crystal; space group; functional; remark; bulk-to-shear modulus ratio; longitudinal elastic wave velocity (v_l) [km s⁻¹]; shear-wave speed c_s [km s⁻¹]; average sound velocity [km s⁻¹]; Debye temperature (Θ_D) [K]; lower limit of lattice thermal conductivity [W/m-K]
CsAl(NH2)4; P4/n; r2SCAN+rVV10; -; 1.64; 3.70; 2.14; 2.38; 327; 0.95
Sr2Ca3Ga5Si5; P-6m2, #187; r2SCAN; metallic, and in good metals electrons carry most of the heat; 1.34; 5.53; 3.38; 3.74; 394; 0.86
Fe4Co2GeSi; P-4m2, #115; r2SCAN; metallic, and in good metals electrons carry most of the heat; 2.13; 6.18; 3.32; 3.70; 494; 1.4
YHfCu2; P4/mmm; r2SCAN; metallic, and in good metals electrons carry most of the heat; 2.44; 4.22; 2.17; 2.43; 273; 0.68